Compound  Symmetry  Case  Method  Result
Ag2TeO3  P21/c  (001) surface, 3.6 Å film  DFT (PBEsol)  surface energy γ 0.21 J/m2
Mg2O6WZn  #146  Ga at the Mg position (site 2 of 2), substituted fraction x = 1/8  r2SCAN+rVV10  ΔE_sub 3.39 eV
Cs2ZnF5  P4/mmm  neutral F vacancy (5-fold site), 32-atom cell  r2SCAN meta-GGA  average outward movement of the atoms coordinating the defect site 0.213 Å; greatest distance moved by any host atom 0.247 Å
Hf3N4Sr  #194  -  r2SCAN+rVV10  electronic DOS in a window of about ±0.4 eV centered on the Fermi energy 0.239 states/eV per atom